Computed values

[DD-PBE0 on HSE06 geometries] InGaZnO4 [P2/m], Mg on Zn's site next to interstitial O, Ga and Zn ordered in rows, charge +1, spin 1/2, about Cs symmetry, nucleus: In with 5 O at 2.07 to 2.20 Å, 2.59 Å from the atom with the most spin (remark: the isotropic part lacks core polarization): isotropic hyperfine coupling constant a_iso for ¹¹⁵In = -12.4 MHz, ¹¹⁵In anisotropic HF coupling A_aniso (A∥ = A_iso + 2A_aniso) = -1.54 MHz
[PBEsol on HSE06 geometries] bixbyite In2O3 [Ia-3], N on O's site next to Si on In's site, charge +1, spin 1/2, on the In site with 6 O at a mean 2.19 Å, about C1 symmetry, nucleus: In with 5 O at 2.13 to 2.40 Å and 1 N at 2.14 Å, 2.14 Å from the atom with the most spin (remark: this charge is never the stable one; the isotropic part lacks core polarization): isotropic hyperfine coupling constant a_iso for ¹¹⁵In = -197 MHz, ¹¹⁵In anisotropic HF coupling A_aniso (A∥ = A_iso + 2A_aniso) = -3.20 MHz